Calculated properties

GGA-PBEsol run on orthorhombic AlInN4Sc2 [Pmm2, #25], (001) biaxial strain, ε = -0.8% finished: average electron effective mass = 0.54 m0
GGA-PBE run on orthorhombic Cl2Pb, under biaxial strain of +2.25% in the (010) plane, other dimensions fixed (remark: doubtful) finished: average electron effective mass = 0.92 m0
r²SCAN run on monoclinic GeO8TiZr2 [Cm, #8], at 20 GPa (remark: doubtful) finished: average electron effective mass = 1.84 m0
r²SCAN run on tetragonal O4TaV [P-4m2, #115] (remark: doubtful) finished: average electron effective mass = 0.76 m0
GGA-PBE run on rhombohedral AlGaO6Sc2 [R3, #146], (0001) biaxial strain, ε = +2.4% finished: average electron effective mass = 0.61 m0
PBE+D3 run on Sb3AsSe3 [R3m], +2.4% uniaxial strain along [1-100] (remark: doubtful) finished: average electron effective mass = 0.90 m0
LDA run on W3MoSe6Te2 [Pmm2], +3.6% shear strain between [010] and [001] finished: average electron effective mass = 0.65 m0
r²SCAN run on ScInGa2O6 [R3] finished: average electron effective mass = 0.31 m0
LDA run on NaBrF [I4/mmm], at 1.5 GPa finished: average electron effective mass = 0.57 m0
GGA-PBE run on Ba2ZrPbO6 [P4/mmm] (remark: doubtful: the gap is so narrow that the bands may be inverted) finished: average electron effective mass = 0.18 m0
GGA-PBEsol run on Ruddlesden-Popper O4Sr2Zr [I4/mmm, #139], (001) biaxial strain, ε = -1.5% (remark: doubtful) finished: average electron effective mass = 0.50 m0
rev-vdW-DF2 run on monoclinic GeO4Sn3 [Cm, #8], at 2 GPa finished: average electron effective mass = 0.30 m0
mBJ run on tetragonal CaH4Rb2 [I4/mmm, #139], (110) biaxial strain, ε = -2% (remark: doubtful) finished: average electron effective mass = 1.03 m0
PBE+D3 run on orthorhombic Al3As2P [Imm2, #44], uniaxial strain ε = -0.5% along [010] (remark: doubtful) finished: average electron effective mass = 0.32 m0
RPBE+D3 run on monoclinic Hg2Te3Zn [C2, #5], (001) biaxial strain, ε = +2% finished: average electron effective mass = 0.26 m0
r²SCAN run on monoclinic CdSSeZn [Pm, #6], uniaxial strain ε = -2% along [010] finished: average electron effective mass = 0.14 m0
GGA-PBEsol run on cubic F6NaTiTl [F-43m, #216] (remark: doubtful) finished: average electron effective mass = 8.46 m0
GGA-PBE run on monoclinic Ba2O9SrTi3 [Pm, #6], (001) biaxial strain, ε = +1.6% finished: average electron effective mass = 0.76 m0
r²SCAN run on H2CdGeO4 [Pm], -3% biaxial strain in the (001) plane, other dimensions held finished: average electron effective mass = 0.29 m0
mBJ run on trigonal Cd4GeO8Si [P3m1, #156] finished: average electron effective mass = 0.39 m0
GGA-PBE run on rhombohedral AlBiO3 [R3m, #160], ε = +1.5% along [11-20], all other strain components zero (remark: doubtful) finished: average electron effective mass = 0.33 m0
GGA-PBE run on marcasite FeS2 [Pnnm, #58], (001) biaxial strain, ε = +3% finished: average electron effective mass = 1.50 m0
r²SCAN run on Ba3MgNb2O9 [P-3m1], -1.2% uniaxial strain along [0001] finished: average electron effective mass = 0.79 m0
mBJ run on tetragonal Al2BaHfO6 [I-42m, #121] finished: average electron effective mass = 1.41 m0
GFN1-xTB (tight binding) run on rhombohedral N8PbSi5 [R-3m, #166] finished: average electron effective mass = 0.29 m0
WC run on O3PbSe, ultrathin sheet, biaxial strain ε_∥ = +1.5% finished: average electron effective mass = 1.02 m0
GFN1-xTB (tight binding) run on 27R-CSi, (0001) biaxial strain, ε = +3% finished: average electron effective mass = 0.61 m0; vs experiment: unstrained CSi (α, wurtzite, P63mc): electron mass 0.6 m_e
TPSS run on tetragonal Ga2LaO6Y [P4/mmm, #123] finished: average electron effective mass = 0.53 m0
r²SCAN run on OsSb2 [Pnnm], -2% uniaxial strain along [100] finished: average electron effective mass = 0.75 m0
SCAN run on trigonal BInN2 [P3m1, #156], keeping the GaBN2 lattice finished: average electron effective mass = 0.31 m0
GGA-PBEsol run on hexagonal AsBe2Li2Sb [P-6m2, #187] (remark: doubtful) finished: average electron effective mass = 0.21 m0
GGA-PBE run on hexagonal PbTe2Zn [P6_3mc, #186] finished: average electron effective mass = 0.22 m0